Relaxed structures from a DFT study of the aqueous cleavage of the Si-N bond of SiF3-N(SiH3)2 (a cluster model of silicon nitride) by water (helped by H2PO4⁻); 3 further explicit waters

They can include metastable forms and fragments. Learned potentials proposed many of the starting structures.

An intermediate (3 F, 16 H, 1 N, 8 O, 1 P and 3 Si atoms, charge -1, singlet), relaxed in B3LYP-D4 in a continuum of water:
32
pbc="F F F"
F -1.268 0.048 2.421
Si -0.626 -0.641 1.033
F -2.089 -1.403 0.672
F -0.06 -1.992 1.878
N 0.087 -1.48 -0.647
Si -0.695 -3.043 -1.08
Si 0.284 -0.362 -2.048
O -1.197 0.766 0.021
O 3.271 0.923 1.457
P 2.364 -0.273 1.391
O 0.878 0.214 1.198
O 2.396 -0.926 2.875
O 2.68 -1.338 0.371
O -0.263 3.109 0.465
O 2.42 3.143 0.219
O -3.702 1.093 -0.648
H -1.953 -2.753 -1.797
H 0.237 -3.733 -2.004
H -0.908 -3.88 0.111
H -1.038 -0.072 -2.634
H 1.018 0.848 -1.647
H 1.089 -1.111 -3.046
H -2.176 0.846 -0.204
H -0.813 1.699 0.2
H 1.077 -1.685 -0.363
H 1.724 -1.628 2.957
H -0.617 3.756 -0.164
H 0.727 3.134 0.347
H 2.674 3.05 -0.711
H 2.753 2.314 0.661
H -4.317 0.893 0.077
H -3.954 0.482 -1.359
